## Tl3CeSm2S6 [C2/m]
r2SCAN+rVV10 results
site moments without the 4f moments of Sm (Ce): 0.99 μB